Calculated properties

Within EAM (force field), MoNi3 (space group Pmmn) (+2.4% biaxial strain in the (010) plane, other dimensions held) (remark: doubtful: it relaxed to a cell whose proportions differ from the given one's by over 8%) is found to have a total energy per atom referenced to zero strain of 13.29 meV atom⁻¹ and a mean biaxial stress (tension positive) of 7.122 GPa.

Within r2SCAN+rVV10, As2Ga2S3Te3 (space group R3m) ((0001) plane strained biaxially by +1%) is found to have a total energy per atom referenced to zero strain of 1.322 meV atom⁻¹ and a mean biaxial stress (tension positive) of 1.004 GPa.

Within MACE-MPA-0 (machine-learned potential), Y5Nb2O12 (space group C2/m) (+2% biaxial strain parallel to (001), zero out-of-plane strain) is found to have a total energy per atom referenced to zero strain of 11.24 meV atom⁻¹ and a mean biaxial stress (tension positive) of 6.241 GPa.

Within DFT (PBEsol), dipotassium hexabromoplatinate (K2PtBr6) (space group P4/mnc) ((001) plane strained biaxially by +1.5%) is found to have a total energy per atom referenced to zero strain of 0.567 meV atom⁻¹ and a mean biaxial stress (tension positive) of 0.222 GPa.

Mg3Hg2Se5 (space group I-4m2) (+0.75% biaxial strain in the (001) plane) was studied in MACE-MPA-0 (machine-learned potential), where its total energy per atom referenced to zero strain equals 0.394 meV atom⁻¹ and its mean biaxial stress (tension positive) equals 0.292 GPa.

Within PET-OMAD-S (machine-learned potential), In3N2Sb (space group P31m) (-1% uniaxial deformation along [0001]) is found to have a total energy per atom referenced to zero strain of 0.741 meV atom⁻¹ and a stress along the uniaxial loading direction (positive for tension) of -1.190 GPa.

In5Ga2PSb6 (space group R3m) ((0001) plane strained biaxially by +2%) was studied in vdW-DF2, where its total energy per atom referenced to zero strain equals 5.638 meV atom⁻¹ and its mean biaxial stress (tension positive) equals 1.216 GPa.

Ba3Cu6SiGe2 (space group C2/m) ((001) plane strained biaxially by +2.25%) was studied in SevenNet-0 (machine-learned potential), where its total energy per atom referenced to zero strain equals 8.005 meV atom⁻¹ and its mean biaxial stress (tension positive) equals 2.492 GPa.

Within r2SCAN meta-GGA, Ba2CoB2O6 (space group R-3m) ((0001) plane strained biaxially by +3.6%) (remark: doubtful) is found to have a total energy per atom referenced to zero strain of 27.93 meV atom⁻¹.

Within DFT (PBEsol), MgCd2Te3 (space group C2) (+3% shear, axes [100] and [010]) is found to have a total energy per atom referenced to zero strain of 1.248 meV atom⁻¹ and a shear stress σs of 0.444 GPa.

ordered Cd0.75Hg0.25Se (space group Pm) ((100) plane strained biaxially by -2.4%) was studied in Stillinger-Weber (force field), where its total energy per atom referenced to zero strain equals 11.16 meV atom⁻¹ and its mean biaxial stress (tension positive) equals -2.754 GPa.

LaNiRhSn2 (space group P4/nmm) ((001) plane strained biaxially by -4.5%) was studied in PET-OMat-S (machine-learned potential), where its total energy per atom referenced to zero strain equals 30.12 meV atom⁻¹ and its mean biaxial stress (tension positive) equals -5.156 GPa.